Computed values

| compound | symmetry | theory | remark | formation energy per atom [eV atom⁻¹] | lab value |
|---|---|---|---|---|---|
| CoNi2Cu3Zn3Al3 | Cmm2 | AM05 | doubtful: it includes the strain energy of another functional's geometry | -0.3 | - |
| ZnRbSb | P63/mmc | GGA-PBEsol | - | -0.4 | - |
| Zn2PdBaSi | I4mm | PET-OMat-S (machine-learned potential) | - | -0.4 | - |
| SnHgAgCuSe4 | I-4 | SG4 | - | -0.2 | - |
| Zr2Hf2GeSi | C2 | BLYP | doubtful: it includes the strain energy of another functional's geometry | -0.5 | - |
| NbHf2N2 | R-3m | r²SCAN | - | -1.3 | - |
| CuZnSr4O6 | C2/m | GGA-PBEsol | - | -2.2 | - |
| CaCu2SiSe4 | I-42m | HSE | - | -0.8 | - |
| SnGeSi4 | I-4m2 | PET-OMat-S (machine-learned potential) | - | 0.1 | - |
| Be4MgS2Se3 | R3m | GGA-PBEsol | - | -0.9 | - |
| In4PdNi | P4/mmm | rev-vdW-DF2 | doubtful: it includes the strain energy of another functional's geometry | -0.2 | - |
| Hg2Cd2SSe2Te | C2 | GGA-PBEsol | - | -0.4 | - |
| Al2PAs | Pmn21 | MS-B86bl | - | -0.6 | - |
| Rh5Mo3 | Amm2 | rev-vdW-DF2 | - | -0.2 | - |
| Sn4S3Te | C2/m | LDA | - | -0.6 | - |
| chalcostibite CuSbS2 | Pnma | rVV10 | - | -0.4 | formation enthalpy = -119 kJ/mol (298 K, EMF) |
| IrCoNb10 | C2/m | MACE-MPA-0 (machine-learned potential) | - | -0.1 | - |
| HfAg2Cs2Se4 | C222 | rev-vdW-DF2 | - | -1.0 | - |
| SnAu2Li | Fm-3m | vdW-DF-cx | - | -0.4 | - |
| GaIn4N4Sb | R3m | r2SCAN+D3(BJ) | - | -0.1 | - |
| Ag2AlBS4 | I-4 | GGA-PBEsol | - | -0.5 | - |
| Pb3S2Se | P4/mmm | r2SCAN-L | doubtful: it includes the strain energy of another functional's geometry | -0.7 | - |
| InGaAl4P6 | P3m1 | r²SCAN | - | -0.6 | - |
| CuAuLaCa | F-43m | MACE-MPA-0 (machine-learned potential) | - | -0.5 | - |
| V2WB6 | R-3m | AM05 | - | -0.6 | - |
| Ni2AgMo | Pmm2 | revTPSS | - | 0.3 | - |
| Al3GaSc2 | Pmm2 | GGA-PBEsol | - | -0.5 | - |
| Zr2CS | R3m | LDA | - | -1.6 | - |
| AgPd7 | Fm-3m | HSE | - | 0.0 | - |
| SnBaRb2I6 | R3 | rev-vdW-DF2 | - | -1.6 | - |
| CoNi5Al2 | I4/mmm | PET-OMat-S (machine-learned potential) | - | -0.4 | - |
| Al2Nb5TiC4 | P3m1 | mBEEF | doubtful: it includes the strain energy of another functional's geometry | -0.7 | - |